Simulation summary

According to PBEsol on r2SCAN+rVV10 geometries, an isolated slab with 6 metal-atom layers built from bulk P21/c ZrO₂ in the (111) orientation (bare, doped with 2 N for O and 1 O vacancy per 49 Å² cell, dopants in the outermost cation layer) (remark: the same calculation in r2SCAN+rVV10 missed its lab check) has an energy of segregation from the center of the slab (negative if exothermic) of -0.506 eV per N.